DFT results

[HSE06 ΔSCF on r2SCAN+rVV10 geometries] clean α-Al2O3(0001), surface Al atom (bonded to 3 O, and to N of the adsorbate; 0.3 Å above the adsorbate-free surface's top heavy atom) beside intact adsorbed aniline, coverage 0.73 per nm²: Al 2p3/2 binding energy shift relative to the substrate peak = -0.21 eV